Task: estimate the MACE-MPA-0 (machine-learned potential) result for InAl2B2As5 [P1] (P1 order with 50% unlike pairs).
Answer: formation energy -0.03 eV atom⁻¹

Task: estimate the r²SCAN result for Nb4WSe10 [R3m] (remark: doubtful: it includes the strain energy of another functional's geometry).
Answer: formation energy -0.90 eV atom⁻¹

Q: What does r²SCAN give for Y2Ru3Ag [R-3m]?
A: The formation energy is -0.22 eV atom⁻¹.

Q: What does HSE06 give for VRe [Imma] (remark: doubtful: it includes the strain energy of another functional's geometry)?
A: The formation energy is -0.49 eV atom⁻¹.

Q: What does mBEEF give for Hf4TaS9Te [P3m1] (remark: doubtful: it includes the strain energy of another functional's geometry)?
A: The formation energy is -1.44 eV atom⁻¹.

Task: estimate the r²SCAN result for Ta2Ni2GeSi [Pmc2_1].
Answer: formation energy -0.58 eV atom⁻¹

Q: What does PBEsol give for W2CoPt2Ni [P4mm]?
A: The formation energy is -0.09 eV atom⁻¹.

Q: What does MS2 give for LaNiSb2 [P4/nmm] (remark: doubtful: it includes the strain energy of another functional's geometry)?
A: The formation energy is -0.82 eV atom⁻¹.

Task: estimate the RPA@r2SCAN result for Sc2SnN3 [P-3m1].
Answer: formation energy -1.12 eV atom⁻¹

Task: estimate the r2SCAN-L result for Mg2La2Sb2N [I4/mmm] (remark: doubtful: it includes the strain energy of another functional's geometry).
Answer: formation energy -1.13 eV atom⁻¹

Q: What does PBEsol give for Ta4VTi5 [P4/mmm]?
A: The formation energy is 0.11 eV atom⁻¹.

Task: estimate the PBEsol result for Pu2SOCl2 [P-4m2].
Answer: formation energy -1.97 eV atom⁻¹